{"formula": "LaRe3Si2", "sg": "P6/mmm", "case": "+1% biaxial strain in the (0001) plane", "xc": "PBEsol", "remark": "doubtful: the k-mesh, or the interpolation on it, may be too coarse", "DOS near EF (about ±0.2 eV) [states/eV per atom]": 0.836}
{"formula": "AgTlSe2", "sg": "I-4m2", "case": "on the lattice of AgTlTe2", "xc": "PBEsol", "DOS near EF (about ±0.2 eV) [states/eV per atom]": 0.528, "mean Fermi speed [10⁵ m/s]": 5.548}
{"formula": "silicon-II", "xc": "PBE+D3(BJ)", "DOS near EF (about ±0.2 eV) [states/eV per atom]": 0.342, "mean Fermi speed [10⁵ m/s]": 12.63}
{"formula": "Sc₂PCl", "sg": "Fmmm", "xc": "PBEsol", "DOS near EF (about ±0.2 eV) [states/eV per atom]": 0.662}
{"formula": "CoFe₃", "sg": "P4/mmm", "case": "biaxially strained by +1.5% in the (001) plane, cell otherwise fixed", "xc": "LDA", "DOS near EF (about ±0.2 eV) [states/eV per atom]": 0.762, "mean Fermi speed [10⁵ m/s]": 3.046, "spin polarisation near the Fermi level [%]": -5.25, "maximum atom-resolved spin moment [Bohr magnetons]": 2.480}
{"formula": "HgPb", "sg": "P-6m2", "xc": "LDA+SOC", "DOS near EF (about ±0.2 eV) [states/eV per atom]": 0.378}
{"formula": "WC-type molybdenum phosphide", "case": "ε_[11-20] = -3%, uniaxial", "xc": "LDA", "DOS near EF (about ±0.2 eV) [states/eV per atom]": 0.362, "mean Fermi speed [10⁵ m/s]": 6.592, "energy relative to the unstrained structure [meV per atom]": 12.53, "uniaxial normal stress (compression negative) [GPa]": -9.759}
{"formula": "Be (beryllium)", "sg": "P6₃/mmc", "xc": "LDA", "remark": "doubtful", "DOS near EF (about ±0.2 eV) [states/eV per atom]": 0.058}
{"formula": "Ta2Nb3N5", "sg": "P-6m2", "case": "-1.2% biaxial strain in the (0001) plane", "xc": "PBEsol", "DOS near EF (about ±0.2 eV) [states/eV per atom]": 0.078, "energy relative to the unstrained structure [meV per atom]": 7.996, "mean in-plane normal stress in the tension-positive convention [GPa]": -9.953}
{"formula": "Ba₂TiMnSb₄", "sg": "I-4m2", "xc": "PBE", "remark": "doubtful", "DOS near EF (about ±0.2 eV) [states/eV per atom]": 0.523, "spin polarisation near the Fermi level [%]": -79.74, "maximum atom-resolved spin moment [Bohr magnetons]": 3.619}
{"formula": "RuPt", "sg": "P4/mmm", "xc": "PBEsol", "DOS near EF (about ±0.2 eV) [states/eV per atom]": 1.339, "mean Fermi speed [10⁵ m/s]": 4.839}
{"formula": "HfNb₃N₄", "sg": "R-3m", "xc": "vdW-DF-cx", "DOS near EF (about ±0.2 eV) [states/eV per atom]": 0.395}
{"formula": "TaVCN", "sg": "P3m1", "xc": "SCAN", "DOS near EF (about ±0.2 eV) [states/eV per atom]": 0.620, "mean Fermi speed [10⁵ m/s]": 3.067}
{"formula": "Ta₂WCN₂", "sg": "Pm", "case": "uniaxial ε_[001] = +3.6%, ε⊥ = 0", "xc": "r2SCAN", "DOS near EF (about ±0.2 eV) [states/eV per atom]": 0.140, "uniaxial normal stress (compression negative) [GPa]": 18.31}
{"formula": "Ba₂FeNbO₆ (BFN)", "sg": "P4/mmm", "case": "7.5 GPa", "xc": "LDA", "DOS near EF (about ±0.2 eV) [states/eV per atom]": 0.272, "spin polarisation near the Fermi level [%]": -36.10, "maximum atom-resolved spin moment [Bohr magnetons]": 3.120}
{"formula": "VIrSi₂", "sg": "Pmc2₁", "xc": "PBEsol", "DOS near EF (about ±0.2 eV) [states/eV per atom]": 0.498}
{"formula": "MnFe", "sg": "P4/mmm", "case": "uniaxial ε_[001] = +2.4%, ε⊥ = 0", "xc": "WC", "remark": "doubtful", "DOS near EF (about ±0.2 eV) [states/eV per atom]": 1.503, "mean Fermi speed [10⁵ m/s]": 3.223}
{"formula": "B2 IrZr", "xc": "revPBE", "DOS near EF (about ±0.2 eV) [states/eV per atom]": 0.929, "mean Fermi speed [10⁵ m/s]": 5.841}
{"formula": "L12 PdCu3", "sg": "Pm-3m", "xc": "PBEsol", "DOS near EF (about ±0.2 eV) [states/eV per atom]": 0.382}
{"formula": "Co₃Cu₂", "sg": "P3m1", "case": "-2% biaxial strain parallel to (0001)", "xc": "PBE", "DOS near EF (about ±0.2 eV) [states/eV per atom]": 0.805, "spin polarisation near the Fermi level [%]": -59.16, "maximum atom-resolved spin moment [Bohr magnetons]": 1.614, "mean in-plane normal stress in the tension-positive convention [GPa]": -8.905}
{"formula": "TaReS₂Se₂", "sg": "P3m1", "xc": "TPSS", "DOS near EF (about ±0.2 eV) [states/eV per atom]": 0.732}
{"formula": "AgCu₂", "sg": "P-3m1", "xc": "LAK", "DOS near EF (about ±0.2 eV) [states/eV per atom]": 0.271, "mean Fermi speed [10⁵ m/s]": 12.00}
{"formula": "NiAs-type chromium antimonide", "case": "+1.2% biaxial strain parallel to (10-10)", "xc": "WC", "DOS near EF (about ±0.2 eV) [states/eV per atom]": 0.522, "mean Fermi speed [10⁵ m/s]": 4.952, "spin polarisation near the Fermi level [%]": 29.27, "maximum atom-resolved spin moment [Bohr magnetons]": 3.000, "experiment": "unstrained CrSb (P63/mmc): ordered moment 2.7 μB (for Cr, 298 K, neutron diffraction)"}
{"formula": "KTiPCl", "sg": "R3m", "xc": "PBE", "remark": "doubtful", "DOS near EF (about ±0.2 eV) [states/eV per atom]": 0.464, "spin polarisation near the Fermi level [%]": 91.53}
{"formula": "Ag₂PdPbO₄", "sg": "I-4m2", "xc": "LAK", "DOS near EF (about ±0.2 eV) [states/eV per atom]": 0.369}
{"formula": "NbWO4", "sg": "Cmmm", "case": "+1.6% biaxial strain in the (001) plane", "xc": "rSCAN", "remark": "doubtful: the average over energy may be far from the value at the Fermi level itself, and can even change the other way", "DOS near EF (about ±0.2 eV) [states/eV per atom]": 0.483}
{"formula": "ZrTa₃Si₄", "sg": "Pm", "xc": "revTPSS", "DOS near EF (about ±0.2 eV) [states/eV per atom]": 0.524}
{"formula": "TiNiAl₂", "sg": "I4/mmm", "xc": "PBE", "DOS near EF (about ±0.2 eV) [states/eV per atom]": 1.030, "mean Fermi speed [10⁵ m/s]": 2.171, "spin polarisation near the Fermi level [%]": 13.86, "maximum atom-resolved spin moment [Bohr magnetons]": 0.677}
{"formula": "WPt2S6", "case": "sheet", "xc": "PBEsol", "DOS near EF (about ±0.2 eV) [states/eV per atom]": 0.611}
{"formula": "SrInCrO₄", "sg": "I4mm", "xc": "rSCAN", "remark": "not the ground state", "DOS near EF (about ±0.2 eV) [states/eV per atom]": 0.105, "spin polarisation near the Fermi level [%]": 99.68, "maximum atom-resolved spin moment [Bohr magnetons]": 2.745}
{"formula": "AuCu3-type YPd₃", "xc": "PBEsol", "DOS near EF (about ±0.2 eV) [states/eV per atom]": 0.534, "mean Fermi speed [10⁵ m/s]": 4.206, "Hill-averaged shear modulus GH [GPa]": 64.11, "Young's modulus (Voigt–Reuss–Hill average) [GPa]": 167.9, "elastic tensor component C11 [GPa]": 208.1, "elastic tensor component C12 [GPa]": 116.7}
{"formula": "B2 AlRu", "sg": "Pm-3m", "xc": "PBE", "DOS near EF (about ±0.2 eV) [states/eV per atom]": 0.781, "mean Fermi speed [10⁵ m/s]": 5.632}